First-principles data

Crystal & Space group & System & Theory & Remark & Net spin on the atom (in its Voronoi cell) [electrons] \\
\hline
Si & - & Sc interstitial defect (Sc$_\text{i}$), charge +2, spin 1/2, about C3v symmetry, nucleus: Si with 4 Si at 2.34 to 2.48 Å and 1 Sc at 2.83 Å, 2.83 Å from the atom with the most spin, mean of 3 alike & r2SCAN on HSE06 geometries & - & 0.069 \\
4H-SiC & - & F incorporated on the C sublattice (F$_\text{C}$), 4H polytype, charge +2, spin 1/2, on the quasi-cubic site of C, about Cs symmetry, nucleus: Si with 4 C at 1.88 to 1.89 Å, 3.14 Å from the atom with the most spin & r2SCAN on HSE06 geometries & this charge is never the stable one & 0.017 \\
monoclinic HfO$_2$ & - & La–H complex (La$_\text{Hf}$–H$_\text{i}$), charge +1, spin 1/2, about C1 symmetry, nucleus: Hf with 7 O at 2.00 to 2.32 Å, 2.1 Å from the atom with the most spin & r2SCAN on HSE06 geometries & - & -0.012 \\
α-quartz SiO2 & P3221 & C on O's site next to Ge on Si's site, charge -1, spin 1/2, about C1 symmetry, nucleus: Si with 3 O at 1.63 to 1.65 Å and 1 C at 1.76 Å, 1.76 Å from the atom with the most spin & r2SCAN on HSE06 geometries & - & 0.035 \\